Simulation summary

According to rev-vdW-DF2//r2SCAN+rVV10, MoO2Br2 adsorbed on bare cobalt(0001) (A = 0.84 nm² per cell) (remark: this method missed its lab check on desorption; the adsorbed molecule has a nearly broken bond) has a molecular adsorption energy (negative if bound) of -2.57 eV.
At the PBE0-D3(BJ)//ωB97X-D3(BJ) level, the electron-induced heterolytic cleavage CH3CHF → CH3CF⁺ + H⁻ in the gas phase (parent molecule: 1-fluoroethyl radical) (remark: not checked against measurements) shows a thermochemical threshold energy at 0 K of 12.03 eV.
According to transition-state theory with Eckart tunneling on PW6B95-D3(BJ)//ωB97X-D3(BJ), the gas-phase addition pathway from MoO2F2 + BCl3 to MoO(BCl2O)ClF2 (remark: not checked against measurements; a lower saddle may exist; may be far slower at low pressure) has a log10 of the rate constant in cm³ molecule⁻¹ s⁻¹ (100 °C, high-pressure limit) of -16.7, a log10 of the rate constant in cm³ molecule⁻¹ s⁻¹ (200 °C, high-pressure limit) of -16.2, a log10 of the rate constant in cm³ molecule⁻¹ s⁻¹ (300 °C, high-pressure limit) of -15.9 and a log10 of the rate constant in cm³ molecule⁻¹ s⁻¹ (400 °C, high-pressure limit) of -15.6.
According to r2SCAN+rVV10//rev-vdW-DF2, the reaction C2H5* → CH3* + CH2* on Rh(111) (remark: the same calculation in rev-vdW-DF2 missed its lab check; the slab's lower magnetic state isn't used) has an activation barrier from the adsorbed reactant of 0.97 eV.
According to rev-vdW-DF2, an ordered monolayer of the thiol C11H24S (R-SH → RS* + ½ H2, R = undecyl) on (111) face of bare gold (3.92 molecules/nm², 2 per cell) (remark: not checked against measurements; without the metal adatoms that real thiolates bind; without the herringbone reconstruction) has a reaction energy per molecule (from the uncoated surface and the gas, negative if favourable) of -1.42 eV and a reaction energy per area (from the uncoated surface and the gas, negative if favourable) of -5.6 eV/nm².
According to DFT (LDA), rock-salt GaN co-doped with 8.33 at.% Ca and 4.17 at.% Ta (cation basis) (σ = 0, single SQS configuration, Ga42Ca4Ta2N48) (remark: not checked against measurements) has a lattice constant a of 4.256 Å.
At the r2SCAN+rVV10 level, a full inhibitor layer of methoxytrimethylsilane (bound by SiMe3(OMe) + H* → SiC3H9* + CH4O) on amorphous HfO2 with 6.7 OH per 100 Å² of surface (inhibitor coverage 2.5 nm⁻² (molecules), 1.19 nm² cell) (remark: one patch of a glass that a learned potential made) shows a diameter of the widest opening once the most weakly held molecule is removed of 5.1 Å, a fraction of the surface covered by the molecules' van der Waals spheres of 0.76, a diameter of the widest opening of 3.6 Å and a mean height of the molecules' top atoms above the surface of 3.5 Å.
According to DFT (r2SCAN), an unsupported (0001) film with a thickness of 0.8 nm, made of MoP [P-6m2] (5 atomic layers, Mo-terminated on both sides, ordered Cl adlayer of 5.5 atoms/nm² on the top surface, T = 300 K, transport along [11-20], projected onto atomic spheres) (remark: the adsorbed atoms are so close that they probably repel and overlap) has a share of the ballistic conductance (on the adsorbed Cl) of 0.8 %, a share of the ballistic conductance (layer 1 from the top, Mo) of 34.8 %, a share of the ballistic conductance (layer 2 from the top, P) of 0.8 %, a share of the ballistic conductance (layer 3 from the top, Mo) of 30.5 %, a share of the ballistic conductance (layer 4 from the top, P) of 1.0 % and a share of the ballistic conductance (layer 5 from the top, Mo) of 32.1 %.
At the PBEsol + Boltzmann transport with electron-phonon scattering level, rock-salt YBi [Fm-3m] (remark: the same calculation in r2SCAN missed its lab check on Hall coefficients for a constant mean free path; without dispersion, so weakly bound layers or chains may lie too far apart) shows an ordinary weak-field Hall coefficient at 295 K (negative if electron-like) of 11.5 ×10⁻¹⁰ m³/C and a phonon-limited Hall mobility at 295 K of 57 cm²/(V s).
According to DLPNO-CCSD(T)/CBS//B3LYP-D4 plus ωB97M-V/SMD solvation with no outer waters, the formation of [In(HCO3)(OH)(H2O)4]⁺ and H2O from [In(H2O)6]³⁺ and CO3²⁻ in aqueous solution (ligand, in any protonation state: carbonate) (remark: the same calculation in ωB97M-V/SMD missed its lab check; the method's mean absolute error on like measurements is 9.5 log units) has a log10 of the binding constant at 25 °C of 29.7.
At the ωB97M-V//ωB97X-D3(BJ) level, the gas-phase dissociation GaCl2(OMe) → GaCl2 + OCH3 (remark: not checked against measurements) shows a bond dissociation energy at 0 K of 3.57 eV.
At the rev-vdW-DF2 on r2SCAN+rVV10 geometries level, the reaction B-N + NH3 → B-NH2 + H-N of one molecule with one B-N bond in a-BN with sp² hybridization (single reaction site chosen for low ETS and low E_product, 1.51 Å bond, first shell of attacked B: 3 N, of leaving N: 3 B, θ at N = 105° and 135° relative to the bond) (remark: not checked against measurements; the glass is a bond-switching model; the molecule is no longer intact at the start) shows an energy of the molecule beside the bond before it reacts (relative to the free gas and the empty glass) of -1.11 eV.
At the r2SCAN+rVV10 level, the reaction Si-N + NH3 → Si-NH2 + H-N of one molecule with one Si-N bond in a-Hf2Si2O5N2 (search over bonds of this kind, lowest result) (remark: this method missed its lab check on reaction energies; a learned potential made the glass; the search is unsure in glasses with a metal) shows a reaction energy (from the free gas and the empty glass, negative if favourable) of -1.48 eV.
At the DFT (r2SCAN) level, an O atom (bonded to 2 In and 1 Zn; 1.82 Å from the defect) at interstitial H (charge -1; as a hydroxyl; nearest metals Zn at 2.5 Å, In at 2.7 Å, In at 2.9 Å, Zn at 3.0 Å and In at 3.4 Å) in a-InGaZnO4 (low density, 5.24 g/cc) (remark: such values missed their lab check; a learned potential made the glass; the structure isn't a minimum in HSE06; it may ionize in a larger cell; metals trap two of the electrons, and in HSE06 such forms are almost never as stable as charge +1) shows a quadrupole coupling C_Q of ¹⁷O of 3.70 MHz and a field-gradient asymmetry η of 0.83.
At the r2SCAN + harmonic transition-state theory level, the oxygen vacancy near the interface between amorphous Al2O3 and ZnO(11-20) (1.7 Å into the amorphous Al2O3 from interface 1, total charge +1, reaction: H in the O vacancy → the vacancy + H on a nearby anion) (remark: one path at one site in one model; only H's modes are counted; no tunnelling; not checked against measurements) shows a kinetic isotope effect on the forward rate, hydrogen over deuterium (at 125 °C) of 1.8, a kinetic isotope effect on the forward rate, hydrogen over deuterium (at 400 °C) of 1.6, a kinetic isotope effect on the reverse rate, hydrogen over deuterium (at 125 °C) of 4.0 and a kinetic isotope effect on the reverse rate, hydrogen over deuterium (at 400 °C) of 2.4.
According to PBEsol (partly with r2SCAN force constants) + T-matrix and Boltzmann transport, substitutional sulfur in alpha-Ge (charge state q = 0) (remark: the same calculation in r2SCAN missed its lab check; rough, as its electronic state depends on the k-points; the host's gap nearly or wholly closes in this functional; the force constants are rough) has a threshold defect concentration (lowering the lattice thermal conductivity at 300 K by 10%) of 1.1e+19 cm⁻³ and a threshold defect concentration (lowering the lattice thermal conductivity at 300 K by 50%) of 1.8e+20 cm⁻³.